{"formula": "Al8SbAs7", "sg": "F-43m, No. 216", "case": "C replacing Sb, ordered alloy", "xc": "r2SCAN meta-GGA", "QTAIM charge of the C atom with the defect in the -1 charge state [e]": -2.94}
{"formula": "AlSb(110) clean surface", "case": "neutral C atom on Sb's site, 1.61 nm² simulation cell", "xc": "r2SCAN+rVV10", "q(C) from Bader partitioning, first atomic layer [e]": -2.36, "net atomic charge of C from Bader analysis, second layer [e]": -2.94, "QTAIM charge of the C atom in the third atomic layer [e]": -2.89, "q_Bader(C), fourth atomic layer [e]": -2.89, "net atomic charge of C from Bader analysis, sixth layer [e]": -2.88}
{"formula": "zircon-type ZrSiO4", "case": "C replacing O", "xc": "r2SCAN meta-GGA", "remark": "this charge state isn't settled", "QTAIM charge of the C atom with the defect in the +6 charge state [e]": 2.34, "QTAIM charge of the C atom with the defect in the +4 charge state [e]": 1.17, "QTAIM charge of the C atom with the defect in the +1 charge state [e]": -0.77, "QTAIM charge of the C atom with the defect in the 0 charge state [e]": -1.35, "QTAIM charge of the C atom with the defect in the -1 charge state [e]": -1.76, "QTAIM charge of the C atom with the defect in the -2 charge state [e]": -2.13}
{"formula": "Ge4SeS3", "sg": "P-1, No. 2", "case": "C replacing S, ordered compound, not a random alloy, Wyckoff site 2i, 3 × Ge at d_avg = 2.43 Å", "xc": "r2SCAN+rVV10", "QTAIM charge of the C atom with the defect in the 0 charge state [e]": -1.29, "QTAIM charge of the C atom with the defect in the -1 charge state [e]": -1.46, "QTAIM charge of the C atom with the defect in the -2 charge state [e]": -1.52}